Cu3Ge4Na2O12 (P-1), Sb substitutional on Ge (5-fold site), 1-in-8 replacement | r²SCAN (remark: not the ground state) | maximum atom-resolved spin moment: 0.671 μB
YScIn4N6 (C2/m) | PET-MAD-S 1.6 (machine-learned potential) | E_f: -0.65 eV per atom
BaNO2Ta (Imma) | SCAN | electron effective mass m*: 0.35 mₑ
Cd5S3Se3Zn (R3), Sb substitutional on Se (site 3 of 3), 1-in-12 replacement | r²SCAN | total spin magnetic moment of the cell: 1 μB | maximum atom-resolved spin moment: 0.272 μB
GeSbTa, (100) slab, film thickness ~7 Å, plane indexed on the ordered lattice | mBEEF | electron work function: 4.53 eV
Hf2Zn (I4/mmm), Ta substituting for Hf, 1 in 18 | HSE06 | mean density of states in a window of roughly ±0.4 eV centred on EF: 0.505 states/eV per atom
Al4Pt2Rh (R-3m), (10-11) surface plane, 10.8 Å thick film | optB88-vdW | electron work function: 4.28 eV
Cu5Ga2Mg (P4/mmm), neutral O interstitial, 32-atom host supercell, chemical potentials taken from the elemental phases | GAM (remark: doubtful: it includes the strain energy of another functional's geometry) | formation energy E_f: 0.66 eV
AlInScY (F-43m), (110) surface plane, 10.0 Å thick film | v2-sregTM | mean density of states in a window of roughly ±0.2 eV centred on EF: 0.658 states/eV per atom
BaPdNiGa (R3m) | PBEsol (remark: without LO-TO splitting) | highest phonon wavenumber at q = 0 (without LO–TO splitting): 224 cm⁻¹
O3OsTl (R-3), (10-11) surface plane, 9.0 Å thick film | HSE12s+SOC | EA: 3.75 eV
LaNRu2Si2 (I4/mmm) | r²SCAN+SOC | mean density of states in a window of roughly ±0.4 eV centred on EF: 0.320 states/eV per atom
NbSn2S6 (R-3) | r²SCAN (remark: doubtful: it includes the strain energy of another functional's geometry) | E_f: -0.68 eV per atom
alpha-CNb2 (Pnma), B substitutional on C, 1-in-8 replacement | MACE-MPA-0 (machine-learned potential) | substitutional energy: 0.59 eV
BaCuZn2 (R-3m), (11-20) surface plane, 6.4 Å thick film | r²SCAN | surface formation energy: 0.77 J m⁻²
Pd3Pt4 (Immm), (100) surface plane, 4.1 Å thick film | PBEsol | calculated energy band gap: 0.00 eV